DFT results

HfNb2Mo (P4/mmm) / DFT-PBEsol / lowest optical phonon at the zone centre (negative if imaginary) 103.4 cm⁻¹
AuYSi (P-62m, #189), (10-10)-oriented surface, slab thickness = 18.0 Å / r2SCAN+rVV10+SOC (remark: doubtful: it includes the strain energy of another functional's geometry) / surface energy 1.8 J/m2
ordered Sn0.125Ge0.4375Si0.4375 (Pm, #6), arsenic incorporated on the tin sublattice (As_Sn) (next to 3 Ge and 1 Si), site fraction 1/4 / DFT-HSE06 (remark: doubtful: it includes the strain energy of another functional's geometry) / substitution energy 0.2 eV
ordered PbS0.2Se0.8 (I4/m, #87) / rSCAN / hole mass (harmonic mean over directions) 0.138 m_e
Pt2CoZr (P4/mmm, #123), iridium incorporated on the platinum sublattice (Ir_Pt), site fraction 1/16 / DFT-r2SCAN / lattice constant a 3.927 Å / lattice constant c 3.958 Å / mean distance from the doped site to its 12 nearest neighbours 2.770 Å / change in volume per atom -0.114 %
TlLiCl4 (C2/m, #12), two-dimensional crystal, 1-layer / rVV10 / ionization energy 8.2 eV
Ga2InAg (P4/mmm, #123), lithium incorporated on the silver sublattice (Li_Ag), site fraction 1/8 / DFT-r2SCAN (remark: doubtful) / substitution energy -0.7 eV
Ba4SiCl4 (C2/m, #12), (110)-oriented surface, slab thickness = 13.2 Å / WC / electron affinity 2.0 eV
SnHgCu2S4 (Pmn21, #31), (110)-oriented surface, slab thickness = 10.1 Å / sX-LDA / ionization energy 6.0 eV
Al7P4As3 (Cm), neutral As-on-Al antisite (site 2 of 7), 42-atom cell, from the pure elements / r2SCAN+D3(BJ)-ATM (remark: doubtful: it includes the strain energy of another functional's geometry) / defect formation energy 2.9 eV
HfPt2S3Se3 (Cm), sheet, 1 layer / rVV10 (remark: doubtful) / electron affinity 5.1 eV
half-Heusler IrZrAs, (110)-oriented surface, slab thickness = 17.2 Å / rev-vdW-DF2 (remark: doubtful: it includes the strain energy of another functional's geometry) / surface energy 1.9 J/m2